Computed values

[HSE06 hybrid DFT] BeBON (R3m), temperature: 300, grain: 20: lattice thermal conductivity in its best direction at 300 K by the Boltzmann equation in HSE06 = 534.35 W/(m K), mean lattice thermal conductivity with one isotope of each element at 300 K by the Boltzmann equation in HSE06 = 541.99 W/(m K), share of the heat-carrying phonons' scattering that is by four-phonon collisions at 300 K by the Boltzmann equation in HSE06 = 2.8 %, free path beyond which half of the heat is carried at 300 K by the Boltzmann equation in HSE06 = 159.8 nm, lattice thermal conductivity along a at 300 K by the Boltzmann equation in HSE06 = 534.35 W/(m K), lattice thermal conductivity along b at 300 K by the Boltzmann equation in HSE06 = 534.35 W/(m K)